TiW (Pm$\bar{3}$m) (uniaxial strain ε = -1.2% along [111]) was studied in r²SCAN, where its volume equals 15.9 Å³/atom.